When triclinic manganese chromium vanadium oxide Mn₃Cr₃V₂O₁₆ in P1 is calculated with r2SCAN+U, the T_Curie is 97 K, the mean-field estimate of the ordering temperature is 224 K and the Weiss temperature is 213 K.